DFT results

compound  symmetry  system  method  remark  highest zone-center phonon [cm⁻¹]  lab value
AgSnSb2  Cmmm  -  r2SCAN meta-GGA  without LO-TO splitting  135  -
Nb3 Ta2 V1  No. 166  -  DFT (PBEsol)  without LO-TO splitting  370  -
ordered In0.2Ga0.8P  No. 160  +2% [0001] uniaxial strain, lateral dimensions fixed  r2SCAN meta-GGA  without LO-TO splitting  375  -
C3 Hf1 Si2  No. 156  -  DFT (PBEsol)  without LO-TO splitting  842  -
defect chalcopyrite MnGa2S4  -  biaxially strained by +1.5% in the (001) plane  SevenNet-0 (machine-learned potential)  without LO-TO splitting  315  -
Al1 Pd2 Y1  No. 194  3 GPa  HSE12  without LO-TO splitting  294  -
As2 In5 N1 P2  No. 160  -2.4% (0001) biaxial strain, out-of-plane dimension fixed  GFN1-xTB (tight binding)  without LO-TO splitting  459  -
ordered In0.5Al0.5P  No. 115  2 GPa  BLYP  without LO-TO splitting  414  -
ordered Ge0.125Si0.875  No. 146  -  DFT (PBEsol)  without LO-TO splitting  450  -
Ag3 Al1 Ga2 O6  No. 12  -  DFT (PBEsol)  without LO-TO splitting  561  -
Cd1 Se1  No. 225  biaxially strained by -1.2% in the (110) plane  vdW-DF-cx  without LO-TO splitting  118  unstrained Cd1 Se1 (wurtzite, P63mc): zone-centre TO phonon = 172 cm⁻¹ (single crystal, E1)
Al2 Ge2 Mg1  No. 164  -  SevenNet-0 (machine-learned potential)  without LO-TO splitting  249  -